Calculated properties

surface decomposition of AlClI₂* to AlClI* + I* on the Al termination of Ni₂Al₃(101̄1)
functional: RPBE//rev-vdW-DF2
ETS − EIS, with the adsorbed reactant as initial state: 0.25 eV
apparent activation barrier, referenced to the gas-phase reactant: -1.71 eV

HfO2 in P42/nmc, Sr on Hf's site
functional: HSE06
remark: this charge state isn't settled
dNN(Sr–O) at q = 0: 2.33 Å
Sr displacement from the ideal lattice site, charge state 0: 0.10 Å
dNN(Sr–O) at q = -2: 2.37 Å
Sr displacement from the ideal lattice site, charge state -2: 0.03 Å

SiO2 on Si(110), Si dangling bond (backed by three Si, a centre of the Pb family) near the interface, 0.7 Å into the Si from interface 2, total charge 0, reaction: Si• + HF → Si-F + H
functional: HSE06
remark: one path at one site in one model; an end point may not be fully relaxed; not checked against measurements
reaction energy from isolated reactants to isolated products: 0.60 eV

m-zirconium dioxide, Au-for-Zr substitution, charge -2, spin 1/2, about C1 symmetry, nucleus: Zr with 7 O at 2.07 to 2.30 Å, 3.05 Å from the atom with the most spin
functional: HSE06
remark: hardly checked against measurements for such a metal; the isotropic part is numerically unsure by about 3 MHz; the isotropic part lacks core polarization
⁹¹Zr principal hyperfine coupling constant of smallest magnitude: 3.04 MHz
⁹¹Zr hyperfine interaction tensor eigenvalue of second-largest magnitude: 3.51 MHz
zirconium-91 principal hyperfine coupling (largest in magnitude): 3.96 MHz

amorphous InGaZnO₄ (a-InGaZnO₄), O atom (bonded to 3 In and 1 Zn; 2.70 Å from the defect) at an O vacancy with one H 2.7 Å away (charge -1; as H on metal; the missing O was bonded to 1 In and 3 Zn; the metals nearest to the vacant site are In at 1.4 Å, Zn at 2.2 Å, Zn at 2.4 Å, Zn at 3.0 Å and In at 3.2 Å)
functional: r2SCAN
remark: such values missed their lab check; a learned potential made the glass; metals trap two of the electrons, and in HSE06 such forms are almost never as stable as charge +1; includes a lasting rearrangement of the glass
¹⁷O NMR quadrupolar coupling parameter C_Q: 2.69 MHz
EFG tensor asymmetry: 0.69

low-cristobalite SiO₂(101) carrying 4.9 single (Q³) SiOH groups per 100 Å², reaction O-SiH2I* + N2O → O-SiHI(OH)* + N2 (oxidant's insertion; following O-H* + SiH2I2 → O-SiH2I* + HI; the grafted Si is bonded to one O of the surface), 1.63 nm² cell
functional: r2SCAN+rVV10
remark: not checked against measurements
ΔE_ads of the pre-reaction complex (negative when bound): -0.32 eV
E(separated products) − E(separated reactants): -4.13 eV
overall reaction energy at the most favourable site found (isolated reactants → isolated products): -4.24 eV
relative energy of the adsorbed product state before desorption (separated reactants = 0): -4.27 eV
energy required to desorb the gaseous product: 0.14 eV

zirconium carbide (ZrC) in Fm3̄m, F bound to the Zr vacancy, F next to 5 Zr and 2 C, host C displaced off the lattice sites, including the vacancy's formation, F taken from HF with release of H2, removed Zr referred to the pure element
functional: RPBE on rescaled r2SCAN geometries
remark: not checked against measurements
E_sol (no ZPE): 5.20 eV
impurity solution energy after r2SCAN zero-point correction: 5.14 eV

Ti in P63/mmc, K on Ti's site
functional: r2SCAN
K site moment, m(K): 0.01 μ_B
defect relaxation volume: 13.4 Å3
shortest K-Ti interatomic distance: 3.01 Å

the reaction CH3Cl* → CH3* + Cl* on Al/Cu-terminated θ-CuAl2(101)
functional: RPBE//rev-vdW-DF2
remark: not checked against measurements
ΔE of reaction with adsorbates at infinite separation: -1.68 eV

ditantalum silicide (Ta₂Si) in I4/mcm, free-standing (110) slab, 1.6 nm thick,, 15 atomic layers, both faces Ta-terminated and cut 0.75 Å above the next Si layer, 300 K, current along [001]
functional: PBEsol + non-self-consistent spin-orbit coupling on rescaled r2SCAN geometries
remark: not checked against measurements
ballistic Landauer conductance per unit width at μ − EF = -0.2 eV: 9.76 G₀/nm
ballistic Landauer conductance per unit width at μ − EF = -0.1 eV: 10.5 G₀/nm
ballistic Landauer conductance per unit width at μ − EF = +0.1 eV: 9.46 G₀/nm
ballistic Landauer conductance per unit width at μ − EF = +0.2 eV: 7.35 G₀/nm

gaseous niobium pentafluoride (NbF5), Nb atom (bonded to 5 F), isolated molecule
functional: all-electron r2SCAN ΔSCF on r2SCAN+rVV10 geometries
remark: its lab check passed, but lacked some of these elements; less sure for a transition metal in a compound
Nb 3d5/2 binding energy shift relative to Nb bonded to 5 Cl in gas-phase NbCl₅: 2.28 eV

alpha-aluminum oxide, defect pair of a C-for-Al substitution and a Mg-for-Al substitution, charge +1, spin 1/2, about C1 symmetry, nucleus: O with 2 Al at 1.82 to 1.91 Å and 1 Mg at 1.96 Å, with the most spin
functional: HSE06
p-projected spin magnetization within the atom's PAW sphere: 0.659 electrons

an N vacancy near the interface of Si2N2O on Si(001), 1.4 Å into the amorphous Si2N2O from interface 1, at a site bonded to 3 Si, Fermi level at the VBM of Si, against N2 molecules
functional: r2SCAN
remark: one site in one model; not checked against measurements
formation energy of the defect with charge q = +1: 2.22 eV
formation energy of the defect with charge q = 0: 3.57 eV

the reaction SiH2I2* → SiHI2* + H* on Si-terminated IrSi(011) (axes b < a < c) precovered with 7.6 Si per nm², 1.57 nm² cell
functional: optB88-vdW//rev-vdW-DF2
remark: the same calculation in rev-vdW-DF2 missed its lab check on clean surfaces' barriers
ETS − EIS, with the adsorbed reactant as initial state: 0.19 eV
reverse activation barrier from the separately adsorbed products: 2.38 eV
apparent activation barrier, referenced to the gas-phase reactant: -0.51 eV

single Zn atom adsorbed on clean InP(110), unreacted with the surface
functional: PBEsol
remark: the same calculation in r2SCAN+rVV10 missed its lab check; the intact adatom is only metastable
energy gain on adsorption of an isolated atom, E(slab) + E(free atom) − E(adatom/slab): 1.01 eV

GaN(10-10), with one F on each top Ga and one H on each top N, after adsorbing 4.1 HF per nm², 0.99 nm² cell
functional: r2SCAN+rVV10
remark: a rebuilt layer, which a real surface needn't reach
change in the vacuum level from the unmodified surface, with potentials aligned deep in the slab: 0.14 eV

amorphous mixed oxide of indium, gallium and zinc in the atomic proportions 1:3:6, Zn atom (bonded to 4 O; 3.38 Å from the defect) at interstitial H (charge -1; as H on metal; nearest metals Zn at 1.6 Å, Zn at 1.8 Å, Ga at 2.5 Å, Zn at 3.1 Å and Zn at 3.3 Å)
functional: r2SCAN
remark: not checked against measurements; a learned potential made the glass; usually not the lowest form at this charge; without the cell's charged background, about 0.2 eV higher per unit of positive charge; with the core hole its sign may differ
Zn 1s binding energy shift in the initial-state approximation, relative to the Zn mean in the pristine film: -0.12 eV
defect-induced initial-state shift in the Zn 1s binding energy of the same atom: -0.41 eV

SiH(GeH₃)(OH)-H + HO₂⁻ reaction (Si-H oxidation in water, cluster model of SiGe), 3 further explicit waters, etchant at 1 mol/L, multistep oxidation
functional: PBE0-D3(BJ)/SMD//B3LYP-D4
remark: this method missed its lab check
free energy of the pre-reaction complex with respect to the isolated reactants at 25 °C: -15.2 kJ/mol
G(TS1) − G(separated reactants) for Si–O formation at 25 °C: 25.5 kJ/mol
Gibbs free energy change for forming the intermediate adduct from the separated reactants at 25 °C: -3.4 kJ/mol
Gibbs free energy of TS2 (H–O formation, Si–H and O–O cleavage, H transfer) relative to the separated reactants at 25 °C: 38.3 kJ/mol
ΔGPC relative to isolated reactants (T = 25 °C): -444.5 kJ/mol

wurtzite aluminum nitride, Ta-for-Al substitution, net spin 1 μB at charge +1 and 2 μB at charge 0
functional: r2SCAN
mass-weighted lattice relaxation ΔQ between the +1 and 0 charge states: 1.97 amu^½ Å
maximum ionic displacement between the +1 and 0 charge states: 0.13 Å

bromine-modified silicon (100) (starting surface: clean, p(2×2) asymmetric dimers, amount added: 6.8 atoms/nm²), recoil ejection of SiBr from the surface, kick along the outward normal to the group SiBr as a whole, which has 3 Si-Si bonds to the surface and whose Si lies 2.10 Å below the highest atom, 1.18 nm² cell at 0 K, one trajectory after a recoil of 16.57 eV
functional: r2SCAN molecular dynamics
net restoring force F acting on the recoiling SiBr at 81.56 fs: 1.12 eV/Å
net restoring force F acting on the recoiling SiBr at 95.44 fs: 0.66 eV/Å
net restoring force F acting on the recoiling SiBr at 107.73 fs: 0.31 eV/Å
net restoring force F acting on the recoiling SiBr at 122.6 fs: 0.12 eV/Å

elementary step H₂* → 2 H* on the Si-terminated (101̄2) surface of TaSi₂ bearing 5.2 preadsorbed Cl per nm², 1.53 nm² cell
functional: RPBE//rev-vdW-DF2
remark: the clean surface's value is doubtful; it binds differently on the clean surface
change in transition-state energy from the clean surface, with both energies relative to the gas: -0.48 eV

loss of one H atom from adsorbed CH₃CH₂I to the Ru(0001) surface, leaving CH₂CH₂I* and H*, at a CH₂CHCH₂ precoverage of 2.9 per nm², 1.02 nm² cell
functional: optB88-vdW//rev-vdW-DF2
remark: the same calculation in rev-vdW-DF2 missed its lab check on clean surfaces' barriers; the clean surface's value is doubtful
change in transition-state energy from the clean surface, with both energies relative to the gas: 1.16 eV

amorphous mixed oxide of indium, gallium and zinc in the atomic proportions 2:1:2, 12 O atoms (those within 4 Å of the defect) at an O vacancy (charge 0; the missing O was bonded to 1 In, 1 Ga and 1 Zn; nearest metals Ga at 1.6 Å, In at 1.6 Å, Zn at 2.0 Å, In at 3.3 Å and Zn at 3.4 Å)
functional: r2SCAN
remark: not checked against measurements; a learned potential made the glass
mean initial-state chemical shift in O 1s binding energy with respect to the same sites in the defect-free host: -0.04 eV

bilayer of GaSe-type Ga2SeTe (Se-Ga-Ga-Te from the bottom) in AbbA CbbC stacking, sites lettered from the bottom, anions in capitals
functional: LDA
remark: not checked against measurements
calculated energy gap: 0.94 eV